1. zinc-blende GaP (space group F-43m), Si on Ga's site next to interstitial H, charge 0, atom: P with 1 Si at 2.28 Å and 3 Ga at 2.37 to 2.38 Å, 2.3 Å from the defect: PBEsol ΔSCF on r2SCAN geometries (remark: such values missed their lab check, which had only other elements; one k-point can split like atoms by about 0.3 eV) core-level P 2p binding-energy shift (relative to the perfect crystal) 0.13 eV
2. zirconium silicate (space group I41/amd, #141), (La_Zr–P_Si) defect complex, charge -2, atom: P with 3 O at 1.56 to 1.58 Å and 1 Si at 2.30 Å, part of the defect: PBEsol ΔSCF on r2SCAN geometries (remark: such values missed their lab check, which had only other elements) core-level P 2p binding-energy shift (relative to P on Si's site at charge +1) -2.80 eV
3. 4H-silicon carbide (space group P63mc, #186), (P_Si–S_C) defect complex, 4H polytype, charge +1, on the Si site with 4 C at 1.88 to 1.89 Å and the C site with 4 Si at 1.88 to 1.90 Å, atom: P with 3 C at 1.81 Å and 3 Si at 2.47 to 2.48 Å, part of the defect: r2SCAN ΔSCF (remark: such values missed their lab check, which had only other elements) core-level P 2p binding-energy shift (relative to P on Si's site at charge +1) -1.75 eV, initial-state part of the P 2p shift (relative to P on Si's site at charge +1) -1.48 eV, final-state (screening) part of the P 2p shift (relative to P on Si's site at charge +1) -0.27 eV